compound  symmetry  system  method  remark  net moment [μB per atom]  lab value
orthorhombic Sr4Co2O7  Cmce, orthorhombic  -  DFT (r2SCAN)  -  0.31  -
MnFeSSe  -  two-dimensional structure, -2.4% in-plane uniaxial strain perpendicular to the shortest lattice vector  DFT (PBEsol)  doubtful  0.31  -
cubic GdIr3  Pm-3m, cubic  -  DFT (LDA)  -  1.76  -
tetragonal FePdPt2  I4/mmm, tetragonal  -  DFT (r2SCAN)  -  1.04  -
rhombohedral K4CrPtF12  R-3m, rhombohedral  +1.5% biaxial strain in (0001), no Poisson relaxation  DFT (PBE)  -  0.11  -
rhombohedral Hf2CoNiSi2  R3m, rhombohedral  uniaxial [0001] strain of -0.5%  revTPSS  -  0.14  -
cubic Eu12Pd6Ge  Im-3, cubic  -  PBE+U  -  4.64  -
trigonal NaCaNiF6  P-31c, trigonal  -  DFT (r2SCAN)  -  0.33  -
tetragonal MnFeNi6  P4/mmm, tetragonal  -  DFT (PBEsol)  -  1.20  -
rock salt europium monoxide  -  uniaxial [111] strain of +0.5%  DFT (LDA)  -  3.45  unstrained EuO (cubic, Fm-3m): saturation moment per atom = 3.5 μB
rhombohedral manganese selenide  R-3m, rhombohedral  -  PBEsol+U  -  0.00  -
Mn2P2O7  C2/m  started as C2  DFT (r2SCAN)  not the ground state  0.91  -
HfVN2  P4/mmm  spins ferromagnetic  DFT (PBEsol)  -  0.21  -
trigonal WVS4  P-3m1, trigonal  under biaxial strain of -2% in the (0001) plane  PBE+D3(BJ)  -  0.11  -
tetragonal NaCoFeF6  P4_2nm, tetragonal  -  DFT (r2SCAN)  -  0.22  -
KNiF3  P4/mmm  -  DFT (PBEsol)  -  0.00  -